bare Ru(0001) surface, reaction Ru(tmm)(CO)3 → C7H5O3Ru* + H* (by C-H scission; Ru(tmm)(CO)3 = tricarbonyl(trimethylenemethane)ruthenium) at a full inhibitor layer of 1,3-dimethylimidazol-2-ylidene (bound by IMe → C5H7N2* + ½ H2; 3.8 per nm²), less one molecule per cell,, A = 1.57 nm² per cell by r²SCAN+rVV10 → reacting C–H bond distance at the saddle point 1.48 Å, reacting H–Ru bond distance at the saddle point 1.65 Å, reacting C–Ru bond distance at the saddle point 2.11 Å
bare W(110) surface, reaction Hf(OtBu)4 → C16H35HfO4* + H* (by C-H scission; Hf(OtBu)4 = tetrakis(tert-butoxo)hafnium) at a full inhibitor layer of butanal (bound by butanal → C4H7O* + ½ H2; 4.0 per nm²), less one molecule per cell,, A = 1.48 nm² per cell by r²SCAN+rVV10 → reacting C–H bond distance at the saddle point 1.59 Å, reacting H–W bond distance at the saddle point 1.81 Å, reacting C–W bond distance at the saddle point 2.44 Å
bare Cu(111), reaction Hf(NMe2)4 → C8H23HfN4* + H* (by C-H scission; Hf(NMe2)4 = tetrakis(dimethylamido)hafnium) at a full inhibitor layer of acetic acid (bound by AcOH → C2H3O2* + ½ H2; 6.7 per nm²), less one molecule per cell,, 1.48 nm² cell by r²SCAN+rVV10 → reacting C–H bond distance at the saddle point 1.86 Å, reacting H–Cu bond distance at the saddle point 1.83 Å, reacting C–Cu bond distance at the saddle point 3.07 Å
bare Mo(110), reaction MoO2(acac)2 → C10H13MoO6* + H* (by C-H scission; MoO2(acac)2 = bis(acetylacetonato)dioxomolybdenum) at a full inhibitor layer of butanethiol (bound by BuSH → C4H9S* + ½ H2; 5.9 per nm²), less one molecule per cell,, 1.54 nm² cell by r²SCAN+rVV10 (remark: an unconfirmed saddle) → reacting C–H bond distance at the saddle point 1.58 Å, reacting H–Mo bond distance at the saddle point 2.13 Å, reacting C–Mo bond distance at the saddle point 3.02 Å